K2AlInTe4 in I-42m | PBE+D3(BJ) | hole effective mass (harmonic mean over directions) 0.607 m_e | G_Hill 14.44 GPa | Young's modulus E in the Hill approximation 35.63 GPa | highest Gamma-point phonon wavenumber of the calculated cell 297.3 cm-1 | excess enthalpy over a mechanical mixture of I4/mcm KInTe2 and I4/mcm KAlTe2 3.227 meV per atom | VRH Poisson's ratio 0.233
HfSi2, slab model of the (110) surface, ~11 Å thick | PBEsol | DOS within ~0.2 eV of E_F 0.371 states/eV per atom